Simulation summary

Task: estimate the r2SCAN+rVV10 result for an N atom (bonded to 2 C and Hf, and to Ru of the surface) of intact adsorbed HfCp(NMe2)3 on 0.25 ML O(hcp)/Ru(0001)-(2×2) (coverage 0.99 per nm²).
Answer: d_min(N–C) 1.46 Å, distance from N to its farthest bonded C neighbor 1.47 Å, N-Hf bond distance 2.36 Å, N–Ru bond length to the surface 2.23 Å and height along the surface normal, measured from the adsorbate-free slab's topmost heavy atom 1.3 Å